Computed values

silicon doped with 7×10¹³ cm⁻³ of boron at a strain of +0.42% | VASP (PBEsol) | binding energy 34.8 meV | rms radius 3.02 nm | freeze-out temperature 50.2 K